With r2SCAN+U, we obtain for Na2Co(NO3)4 (P21/c, No. 14) a magnetization M of 0.16 μB/atom.